{"formula": "low-density a-InGaZnO₄ (ρ = 5.24 g/cm³)", "case": "Ga atom (bonded to 4 O; 3.69 Å from the defect) at an O vacancy (charge 0; the missing O was bonded to 1 In and 2 Zn; nearest metals In at 1.7 Å, Zn at 1.7 Å, Zn at 2.9 Å, Ga at 3.1 Å and Ga at 3.3 Å)", "xc": "HSE06 on r2SCAN geometries", "remark": "such values missed their lab check; a learned potential made the glass", "C_Q(⁷¹Ga) [MHz]": 19.9}